Simulation summary

* the gas-phase reaction Al(triaz)3 → Al(triaz)2 + triaz, triaz: 1,3-diisopropyltriazenido: r²SCAN-D4//PBE0-D3(BJ) (remark: not checked against measurements) bond dissociation enthalpy, ΔH_298 414.5 kJ/mol